Simulation summary

[hybrid DFT (HSE06)] interstitial H atom in the vicinity of the a-HfO2/a-In2O3 interface, within amorphous HfO2, 3.4 Å off interface 1, attached to 1 O in charge state q = +1, to 2 Hf in charge state q = -1 (remark: one site in one model; one charge is only metastable; not converged with the cell's size; its depth differs with its charge; this method missed its lab check): (+1/-1) charge transition level above the VBM of amorphous In2O3 = 3.26 eV, separation between the amorphous In2O3 conduction-band edge and the +1/-1 trap level, EC − Et = -1.23 eV, (+1/-1) charge transition level above the VBM of amorphous HfO2 = 3.54 eV, separation between the amorphous HfO2 conduction-band edge and the +1/-1 trap level, EC − Et = 2.02 eV